Simulation summary

| crystal | space group | case | theory | remark | result |
|---|---|---|---|---|---|
| LaAuCuGa2 (110) surface | P4/nmm, no. 129 | 8.7 Å film | PBEsol | - | vacuum work function 3.92 eV |
| PdZrWSe6 | - | nanosheet | r²SCAN+SOC | doubtful | vacuum work function 5.63 eV |
| Nb3WMo8 (001) surface | Immm, no. 71 | 4.7 Å film | HSEsol | doubtful: it includes the strain energy of another functional's geometry | surface energy σ 4.19 J m⁻² |
| Hf8C3N2 | C2/m, no. 12 | neutral hafnium vacancy (next to 2 C and 1 N), 26-atom cell | PBEsol | - | D(E) averaged from about 0.4 eV below to about 0.4 eV above EF 0.404 states/eV per atom |